compound & system & functional & Hirshfeld atomic charge of Fe [e] & sum of Hirshfeld atomic charges over the C5H5 ligand [e] & Hirshfeld charge of the methyl ligand [e] & least positive net Hirshfeld charge on one coordinated CO [e] & maximum Hirshfeld ligand charge q_max(CO) [e] & Fe Hirshfeld spin population \\
\hline
gaseous FeCpMe(CO)2⁻ & doublet, anion of: dicarbonyl(cyclopentadienyl)(methyl)iron & ωB97X-D3(BJ) & 0.01 & -0.36 & -0.26 & -0.21 & -0.18 & 0.83 \\